Calculated properties

We ran r2SCAN-D4//ωB97X-D3(BJ) on the appearance of I⁺ from gaseous SnClI3 under electron impact (co-products: SnClI2 + 2 e⁻) (remark: not checked against measurements) and found that its thermochemical reaction threshold ΔE(0 K) is 12.59 eV.
We ran CCSD(T)//ωB97X-D3(BJ) on the gas-phase ion-pair formation e⁻ + Se(SMe)2 → Se(SMe)⁺ + SMe⁻ + e⁻ (remark: not checked against measurements; spin-contaminated) and found that its thermochemical reaction threshold ΔE(0 K) is 8.75 eV.
When the gas-phase dissociative ionization e⁻ + Ir(MeCp)(C4H6) → Ir(MeCp)⁺ + 1,3-C4H6 + 2 e⁻ (ligand: butadiene) is calculated with B2GP-PLYP-D3(BJ)//ωB97X-D3(BJ) (remark: not checked against measurements), the thermochemical reaction threshold ΔE(0 K) is 11.20 eV.
When the gas-phase dissociative electron attachment e⁻ + Nb(vinyl)F4 → Nb(vinyl)F3⁻ + F is calculated with B2GP-PLYP-D3(BJ)//ωB97X-D3(BJ) (remark: not checked against measurements; a ground state's spin is unsure), the thermochemical reaction threshold ΔE(0 K) is 4.22 eV.
We ran B2GP-PLYP-D3(BJ)//ωB97X-D3(BJ) on the gas-phase ion-pair formation e⁻ + SiMe3(OCH2CF3) → SiMe3⁺ + OCH2CF3⁻ + e⁻ (remark: not checked against measurements) and found that its thermochemical reaction threshold ΔE(0 K) is 8.82 eV.
When the gas-phase dissociative ionization e⁻ + Sn(NH2)3 → Sn(NH2)2 + NH2⁺ + 2 e⁻ is calculated with PBE0-D3(BJ)//ωB97X-D3(BJ) (remark: not checked against measurements), the thermochemical reaction threshold ΔE(0 K) is 12.36 eV.
When IF3⁻ formation by electron attachment to gas-phase IF4 with loss of a neutral fluorine atom is calculated with PBE0-D3(BJ)//ωB97X-D3(BJ) (remark: not checked against measurements), the thermochemical reaction threshold ΔE(0 K) is -0.81 eV.
When the gas-phase ion-pair formation e⁻ + RuO2(OH)2 → RuO2(OH)⁺ + OH⁻ + e⁻ is calculated with B2GP-PLYP-D3(BJ)//ωB97X-D3(BJ) (remark: not checked against measurements), the thermochemical reaction threshold ΔE(0 K) is 10.82 eV.
When the appearance of H⁺ from gaseous Si2H6 under electron impact (co-products: Si2H5 + 2 e⁻) is calculated with ωB97M-V//ωB97X-D3(BJ) (remark: not checked against measurements), the thermochemical reaction threshold ΔE(0 K) is 17.25 eV.
When the gas-phase dissociative ionization e⁻ + 2-C5F8 → CF3CFCCCF3⁺ + F + 2 e⁻ (parent molecule: octafluoro-2-pentyne) is calculated with PBE0-D3(BJ)//ωB97X-D3(BJ), the thermochemical reaction threshold ΔE(0 K) is 13.54 eV.
When the gas-phase dissociative ionization e⁻ + Mo(NMe2)4 → Mo(NMe2)3⁺ + NMe2 + 2 e⁻ is calculated with B2GP-PLYP-D3(BJ)//ωB97X-D3(BJ) (remark: not checked against measurements; a ground state's spin is unsure), the thermochemical reaction threshold ΔE(0 K) is 8.64 eV.
When the gas-phase ion-pair formation e⁻ + Si(NC4H8) → Si⁻ + NC4H8⁺ (rearranged) + e⁻ (ligand: pyrrolidino) is calculated with CCSD(T)//ωB97X-D3(BJ) (remark: not checked against measurements), the thermochemical reaction threshold ΔE(0 K) is 7.71 eV.
We ran ωB97M-V//ωB97X-D3(BJ) on the gas-phase reaction e + GeCl3(NSi2H6) → NSi2H6⁺ + GeCl3⁻ + e (ion-pair formation, rearranged cation) (remark: not checked against measurements) and found that its thermochemical reaction threshold ΔE(0 K) is 5.67 eV.
When the gas-phase dissociative electron attachment e⁻ + AlMe2(CH2tBu) → AlMe(CH2tBu)⁻ + CH3 is calculated with r2SCAN-D4//ωB97X-D3(BJ) (remark: not checked against measurements), the thermochemical reaction threshold ΔE(0 K) is 2.40 eV.
We ran ωB97M-V//ωB97X-D3(BJ) on the gas-phase dissociative electron attachment e⁻ + C2F5CH2OH → CF3CF2CHOH⁻ (rearranged) + H (parent molecule: 2,2,3,3,3-pentafluoro-1-propanol) (remark: not checked against measurements) and found that its thermochemical reaction threshold ΔE(0 K) is 0.44 eV.
When the gas-phase dissociative electron attachment e⁻ + CoMe(CO)2 → Co(CO)2⁻ + CH3 is calculated with PBE0-D3(BJ)//ωB97X-D3(BJ) (remark: not checked against measurements; a ground state's spin is unsure), the thermochemical reaction threshold ΔE(0 K) is 1.05 eV.
When dissociative electron attachment to gas-phase MoBr(CO)4 yielding Br⁻ and Mo(CO)4 is calculated with B2GP-PLYP-D3(BJ)//ωB97X-D3(BJ) (remark: not checked against measurements), the thermochemical reaction threshold ΔE(0 K) is -0.75 eV.
We ran PBE0-D3(BJ)//ωB97X-D3(BJ) on the gas-phase electron–NiO2 collision process yielding the NiO⁺ fragment ion, a neutral O atom and 2 free electrons (remark: not checked against measurements; a ground state's spin is unsure) and found that its thermochemical reaction threshold ΔE(0 K) is 12.16 eV.
We ran B2GP-PLYP-D3(BJ)//ωB97X-D3(BJ) on dissociative electron attachment to gas-phase NiOI yielding O⁻ and NiI (remark: not checked against measurements) and found that its thermochemical reaction threshold ΔE(0 K) is 0.96 eV.
We ran PBE0-D3(BJ)//ωB97X-D3(BJ) on the gas-phase dissociative electron attachment e⁻ + TiCl2Br2 → TiClBr2⁻ + Cl (remark: not checked against measurements) and found that its thermochemical reaction threshold ΔE(0 K) is 1.60 eV.
When the reaction GeCl2(NH2)(g) + e⁻ → GeCl2⁺(g) + NH2⁻(g) + e⁻ is calculated with r2SCAN-D4//ωB97X-D3(BJ) (remark: not checked against measurements), the thermochemical reaction threshold ΔE(0 K) is 11.13 eV.
When dissociative electron attachment to gas-phase GeHF2 yielding H⁻ and GeF2 is calculated with B2GP-PLYP-D3(BJ)//ωB97X-D3(BJ) (remark: not checked against measurements), the thermochemical reaction threshold ΔE(0 K) is 0.46 eV.
We ran CCSD(T)//ωB97X-D3(BJ) on ZrClI⁻ formation by electron attachment to gas-phase ZrCl2I with loss of a neutral chlorine atom (remark: not checked against measurements; a ground state's spin is unsure) and found that its thermochemical reaction threshold ΔE(0 K) is 3.59 eV.
We ran PBE0-D3(BJ)//ωB97X-D3(BJ) on the gas-phase dissociative electron attachment e⁻ + GeCl2(NCMe) → GeCl(NCMe)⁻ (as loosely held pieces) + Cl (NCMe: acetonitrile) (remark: not checked against measurements) and found that its thermochemical reaction threshold ΔE(0 K) is 2.71 eV.
We ran CCSD(T)//ωB97X-D3(BJ) on the gas-phase ion-pair formation e⁻ + NEtMe2 → CH2NMe2⁺ + CH3⁻ + e⁻ (parent molecule: ethyldimethylamine) (remark: not checked against measurements) and found that its thermochemical reaction threshold ΔE(0 K) is 8.83 eV.
When the appearance of I⁺ from gaseous CH2ClI under electron impact (co-products: CH2Cl + 2 e⁻) is calculated with CCSD(T)//ωB97X-D3(BJ), the thermochemical reaction threshold ΔE(0 K) is 12.32 eV.
When AuCl2⁻ formation by electron attachment to gas-phase AuCl3 with loss of a neutral chlorine atom is calculated with PBE0-D3(BJ)//ωB97X-D3(BJ) (remark: not checked against measurements), the thermochemical reaction threshold ΔE(0 K) is -2.98 eV.
We ran B2GP-PLYP-D3(BJ)//ωB97X-D3(BJ) on the gas-phase dissociative electron attachment e⁻ + Co(OAc)2 → Co(OAc) + OAc⁻ (remark: not checked against measurements; spin-contaminated; an electronic state is unsure) and found that its thermochemical reaction threshold ΔE(0 K) is 2.02 eV.
We ran CCSD(T)//ωB97X-D3(BJ) on the gas-phase dissociative ionization e⁻ + AlCl3(SMe2) → AlCl2(SMe2)⁺ + Cl + 2 e⁻ (remark: not checked against measurements) and found that its thermochemical reaction threshold ΔE(0 K) is 11.25 eV.
When the gas-phase dissociative ionization e⁻ + Hdmae → NMe2 + CH2CH2OH⁺ (rearranged) + 2 e⁻ (parent molecule: 2-dimethylaminoethanol) is calculated with CCSD(T)//ωB97X-D3(BJ), the thermochemical reaction threshold ΔE(0 K) is 9.86 eV.
When the gas-phase electron-impact dissociative ionization Mo(NH3) + e⁻ → NH3⁺ + Mo + 2e⁻ is calculated with r2SCAN-D4//ωB97X-D3(BJ) (remark: not checked against measurements; a ground state's spin is unsure), the thermochemical reaction threshold ΔE(0 K) is 10.16 eV.
When the gas-phase ion-pair formation e⁻ + MeSH → SMe⁺ + H⁻ + e⁻ (parent molecule: methanethiol) is calculated with PBE0-D3(BJ)//ωB97X-D3(BJ) (remark: not checked against measurements), the thermochemical reaction threshold ΔE(0 K) is 12.07 eV.